We ran DFT-r2SCAN on Ir16ZnSi15 [#8] and found that its volumetric mass density is 13.22 g/cm³, its decomposition energy ΔEd (compound minus competing phases) is 16 meV per atom, its cohesive energy per atom is 6.49 eV atom⁻¹ and its density of states at the Fermi level is 0.30 per eV per atom.
When BiAsTe3 [#11] is calculated with r2SCAN+rVV10, the volumetric mass density is 6.74 g/cm³, the decomposition energy ΔEd (compound minus competing phases) is 58 meV per atom and the cohesive energy per atom is 2.70 eV atom⁻¹.
When LuTiTaO6 [#14] is calculated with DFT-r2SCAN, the volumetric mass density is 8.04 g/cm³, the decomposition energy ΔEd (compound minus competing phases) is 18 meV per atom and the cohesive energy per atom is 7.23 eV atom⁻¹.
We ran DFT-r2SCAN on YMg8Cu4 [I4/mmm] and found that its volumetric mass density is 3.74 g/cm³, its decomposition energy ΔEd (compound minus competing phases) is 38 meV per atom, its cohesive energy per atom is 2.65 eV atom⁻¹ and its density of states at the Fermi level is 0.50 per eV per atom.
When Th2Os [P-3m1] is calculated with r2SCAN+rVV10, the volumetric mass density is 12.01 g/cm³, the cohesive energy per atom is 7.22 eV atom⁻¹ and the density of states at the Fermi level is 0.954 per eV per atom.
When Ta3Mo2Os [#65] is calculated with DFT-r2SCAN, the volumetric mass density is 15.64 g/cm³, the decomposition energy ΔEd (compound minus competing phases) is 15 meV per atom, the cohesive energy per atom is 7.57 eV atom⁻¹ and the density of states at the Fermi level is 0.52 per eV per atom.
When Pt2Bi3As [P21] (no spin) is calculated with DFT-r2SCAN, the volumetric mass density is 12.67 g/cm³, the cohesive energy per atom is 3.79 eV atom⁻¹ and the density of states at the Fermi level is 0.245 per eV per atom.
We ran DFT-HSE06 on Ho2SnTe [I41/amd] and found that its volumetric mass density is 8.19 g/cm³ and its decomposition energy ΔEd (compound minus competing phases) is -7 meV per atom.
When CuHg2AlTe4 [#82] is calculated with r2SCAN+rVV10, the volumetric mass density is 6.80 g/cm³, the decomposition energy ΔEd (compound minus competing phases) is -5 meV per atom and the cohesive energy per atom is 2.69 eV atom⁻¹.
We ran HSEsol on NiZn15Sn16Sb32 [#81] (NSP calculation) and found that its volumetric mass density is 5.80 g/cm³.
We ran r2SCAN+rVV10 on Ti2NbPd [#225] and found that its volumetric mass density is 7.73 g/cm³, its decomposition energy ΔEd (compound minus competing phases) is 88 meV per atom, its cohesive energy per atom is 5.51 eV atom⁻¹ and its density of states at the Fermi level is 1.06 per eV per atom.
When Cu18Sc17MoO36 [P-3m1] is calculated with r2SCANh, the volumetric mass density is 4.69 g/cm³ and the decomposition energy ΔEd (compound minus competing phases) is 23 meV per atom.